Cu4AuHf (space group F-43m)
functional: r2SCAN meta-GGA
lattice constant a: 6.889 Å

SnPbSSe (space group Cm), Bi_{Sn} center (5-fold site), 1/6 substitution
functional: r2SCAN meta-GGA
lattice constant a: 14.74 Å
lattice constant b: 4.156 Å
lattice constant c: 8.812 Å
mean distance from the doped site to its 5 nearest neighbours: 2.904 Å
change in volume per atom: -0.642 %

PtPd5As (space group P4/mmm), Al substituting for As, 1 in 4
functional: r2SCAN meta-GGA
lattice constant a: 3.953 Å
lattice constant c: 6.984 Å
mean distance from the doped site to its 8 nearest neighbours: 2.477 Å
change in volume per atom: -0.353 %

Cu3Ag3P2S8 (space group P1), Au_{Ag} center (site 3 of 3), 1/6 substitution
functional: HSE06 hybrid DFT
lattice constant a: 6.285 Å
lattice constant b: 6.405 Å
lattice constant c: 7.813 Å
change in volume per atom: 0.182 %

InSbSe (space group Cm)
functional: HSE06+D3
lattice constant a: 16.20 Å
lattice constant b: 4.061 Å
lattice constant c: 6.849 Å
density: 5.115 g/cm³
mean distance to the nearest neighbour: 2.697 Å
β of the conventional cell: 114.6 °

Ni5Co (space group P-6m2)
functional: DFT (PBEsol)
lattice constant a: 2.449 Å
lattice constant c: 12.02 Å
density: 9.373 g/cm³
mean distance to the nearest neighbour: 2.441 Å
shortest distance between two atoms: 2.432 Å

Hf2CSn (space group R-3m), substitutional vanadium impurity at the hafnium site, 1/14 substitution
functional: r2SCAN meta-GGA
lattice constant a: 3.331 Å
lattice constant c: 21.59 Å
mean distance from the doped site to its 3 nearest neighbours: 2.121 Å
change in volume per atom: -1.395 %

CaSc2Pt3 (space group P4/mmm), Ag substituting for Pt (14-fold site), 1 in 12
functional: r2SCAN meta-GGA
lattice constant a: 3.324 Å
lattice constant c: 10.32 Å
mean distance from the doped site to its 14 nearest neighbours: 3.053 Å
change in volume per atom: 1.179 %

L12-ordered Pt3Co, Ga_{Pt} center, 1/24 substitution
functional: DFT (PBEsol)
lattice constant a: 3.827 Å
mean distance from the doped site to its 12 nearest neighbours: 2.694 Å
change in volume per atom: -0.255 %

Ti3MoCo2Cu2 (space group P4mm)
functional: DFT (PBEsol)
lattice constant a: 4.272 Å
lattice constant c: 5.766 Å

Cs2BaCd2Se4 (space group C2/m), S substituting for Se (3-fold site), 1 in 12
functional: HSE06 hybrid DFT
lattice constant a: 17.45 Å
lattice constant b: 4.532 Å
lattice constant c: 8.745 Å
mean distance from the doped site to its 3 nearest neighbours: 2.642 Å
change in volume per atom: -0.605 %

Bi3Pd4SrBa2 (space group C222), Sn_{Bi} center (5-fold site), 1/9 substitution
functional: r2SCAN meta-GGA
lattice constant a: 6.913 Å
lattice constant b: 6.909 Å
lattice constant c: 11.42 Å
mean distance from the doped site to its 5 nearest neighbours: 2.647 Å
change in volume per atom: -0.615 %

AlIn2Sc5 (space group I4/mmm)
functional: r2SCAN meta-GGA
lattice constant a: 4.428 Å
lattice constant c: 18.07 Å

MoTi4C5 (space group R-3m)
functional: r2SCAN meta-GGA
lattice constant a: 3.055 Å
lattice constant c: 37.66 Å

NiAu3 (space group P4/mmm), Li substituting for Au (next to 12 Au), 1 in 24
functional: r2SCAN meta-GGA
lattice constant a: 2.913 Å
lattice constant c: 7.354 Å
mean distance from the doped site to its 12 nearest neighbours: 2.873 Å
change in volume per atom: -0.763 %

trititanium aluminide (space group P63/mmc), Re_{Ti} center, 1/18 substitution
functional: r2SCAN meta-GGA
lattice constant a: 5.756 Å
lattice constant c: 4.610 Å
mean distance from the doped site to its 12 nearest neighbours: 2.830 Å
change in volume per atom: -1.207 %

Ni2Au3CuSn6 (space group P-31m), Zn substituting for Au (next to 2 Ni and 6 Sn), 1 in 9
functional: r2SCAN meta-GGA
lattice constant a: 7.209 Å
lattice constant c: 5.283 Å
mean distance from the doped site to its 8 nearest neighbours: 2.760 Å
change in volume per atom: -0.323 %

CdKFr2F6 (space group I4/m), S_{F} center (site 1 of 2), 1/18 substitution
functional: r2SCAN meta-GGA
lattice constant a: 6.647 Å
lattice constant c: 9.535 Å
mean distance from the doped site to its nearest neighbour: 2.391 Å
change in volume per atom: 2.203 %

Hf7C3 (space group R-3m), Y_{Hf} center (site 4 of 4), 1/28 substitution
functional: r2SCAN meta-GGA
lattice constant a: 3.263 Å
lattice constant c: 55.27 Å
mean distance from the doped site to its 3 nearest neighbours: 2.434 Å
change in volume per atom: 1.069 %

Al2NbHf5C4 (space group P3m1)
functional: DFT (PBEsol)
lattice constant a: 3.237 Å
lattice constant c: 19.36 Å

CaSr3O4 (space group Pm-3m)
functional: r2SCAN meta-GGA
lattice constant a: 5.082 Å

In2AsSb (space group P1), Ge substituting for Sb (site 1 of 2), 1 in 8
functional: r2SCAN meta-GGA
lattice constant a: 4.453 Å
lattice constant b: 7.702 Å
lattice constant c: 7.731 Å
mean distance from the doped site to its 4 nearest neighbours: 2.621 Å
change in volume per atom: -1.563 %

Bi2RbCsS4 (space group C2)
functional: r2SCAN meta-GGA
lattice constant a: 9.256 Å
lattice constant b: 10.07 Å
lattice constant c: 7.200 Å
density: 4.391 g/cm³
mean distance to the nearest neighbour: 2.768 Å
β of the conventional cell: 120.5 °

SnAg8 (space group I4/mmm), Pb_{Ag} center (next to 10 Ag and 2 Sn), 1/24 substitution
functional: r2SCAN meta-GGA
lattice constant a: 8.788 Å
lattice constant c: 4.294 Å
mean distance from the doped site to its 12 nearest neighbours: 3.033 Å
change in volume per atom: 2.690 %